- Ni4Ca4Ge3 [Cmcm, No. 63]: r2SCAN G 33 GPa, Young's modulus of elasticity 87 GPa